Calculated properties

| Crystal | Space group | Case | Functional | Remark | Result |
|---|---|---|---|---|---|
| Al2Mg3N4 | C2/c | - | r2SCAN | without LO-TO splitting | highest Γ-point phonon frequency 799 cm^-1 |
| ScSe2 | C2/m | 300 K | r2SCAN | - | median group speed of heat-carrying modes in the direction of poorest heat conduction 1.5 km/s; κ-weighted median phonon lifetime for transport along the least conductive direction 35 ps |